Calculated properties

Task: estimate the DFT (r2SCAN) result for SrCaOTe in P4/nmm, No. 129.
Answer: bulk modulus 51 GPa

Q: What does DFT (r2SCAN) give for Sr$_{3}$Pt$_{2}$ in R$\bar{3}$, No. 148?
A: The states at Fermi level with spin-orbit coupling is 0.42 per eV per atom.

Q: What does r²SCAN+U give for Be$_{3}$Mn$_{4}$Si$_{3}$O$_{12}$S in P$\bar{4}$3n, No. 218?
A: The electron density of states mass is 0.47 m_e, the effective density of conduction states at 300 K is 8e+18 per cm³, the distance to the next conduction band of its spin is 0.93 eV, the hole mass is 12 m_e, the hole density of states mass is 13 m_e and the effective density of valence states at 300 K is 1.2e+21 per cm³.

Q: What does DFT (r2SCAN) give for CaZn(SO$_{4}$)$_{2}$ in C2/m, No. 12?
A: The electron density of states mass is 0.55 m_e, the effective density of conduction states at 300 K is 1e+19 per cm³, the distance to the next conduction band is 1.22 eV, the hole mass is 2.8 m_e, the hole density of states mass is 3.8 m_e and the effective density of valence states at 300 K is 1.9e+20 per cm³.

Task: estimate the DFT (r2SCAN) result for Ca$_{2}$NbPt$_{3}$Ge$_{4}$ in P$\bar{4}$m2, No. 115.
Answer: electrons per atom (filled shells, Ge 4p) 3.1 and band centre from the Fermi level (filled shells, Ge 4p) -3.53 eV

Q: What does r²SCAN+U give for Na$_{2}$CePuBr$_{8}$ in P2/m, No. 10?
A: The magnetisation is 0.17 T.

Q: What does DFT (r2SCAN) give for the 193Ir Mössbauer spectrum of Ba$_{8}$IrAu$_{2}$ in C2/m, No. 12?
A: The isomer shift against Ir metal (Ir) is 3.18 mm/s.

Q: What does hybrid DFT (HSE06) give for C$_{2}$H$_{7}$BF$_{4}$N$_{4}$O in P2$_{1}$/c, No. 14?
A: The calculated band gap is 6.61 eV.

Task: estimate the DFT (r2SCAN) result for V$_{3}$GaC in Cmcm, No. 63.
Answer: permittivity at 633 nm (ε1) 1.7 and permittivity at 633 nm (ε2) 22

Q: What does DFT (r2SCAN) give for ScCoC in C2/m?
A: The field gradient Vzz (Sc) is 1.65 ×10²¹ V/m², the field gradient's asymmetry (Sc) is 0.83, the quadrupole coupling size (Sc) is 8.79 MHz, the highest NQR line (Sc) is 1.75 MHz, the field gradient Vzz (Co) is -3.79 ×10²¹ V/m² and the field gradient's asymmetry (Co) is 0.78.

Q: What does r²SCAN+rVV10 give for BaAuTeF in P4/nmm, No. 129?
A: The volume is 23.9 Å³ per atom.

Q: What does DFT (r2SCAN) give for La$_{3}$Rh$_{2}$Pt$_{2}$Ge$_{4}$ in Immm, No. 71?
A: The calculated band gap is 0.00 eV.